Crystal & Symmetry & System & Theory & Remark & Result \\
\hline
BaRhCoP2 & I-4m2 & - & SevenNet-0 (machine-learned potential) & - & volume 19.4 Å³ per atom \\
Hf3TaN4 & Pmm2 & - & TASK & - & calculated band gap 0.00 eV \\
ZrMoN2 & Pmmn & on the lattice of ZrTiN2 & DFT-PBEsol & - & density of states within about 0.2 eV of the Fermi level 0.574 states/eV per atom \\
α-Ti & P63/mmc & +4.5% shear strain between [11-20] and [1-100] & MEAM (force field) & without LO-TO splitting & highest zone-center phonon frequency 257 cm⁻¹ \\
Zr3GeO8 & I-42m & applied [001]–[110] shear of +2.25% & DFT-r2SCAN & - & mean distance to the nearest neighbour 1.941 Å; shortest distance from O to its first shell of neighbours 1.774 Å; longest distance from O to its first shell of neighbours 2.194 Å \\
MgHgZn2Te4 & Cm & - & DFT-PBEsol & - & formation energy -0.42 eV per atom \\
WV2 & Fd-3m & at the lattice parameters of TaV2 & mBEEF & - & density of states within about 0.2 eV of the Fermi level 0.539 states/eV per atom \\
Mo3Nb3Pt2 & R32 & - & SevenNet-0 (machine-learned potential) & - & lowest optical phonon at the zone centre (negative if imaginary) 60.59 cm⁻¹ \\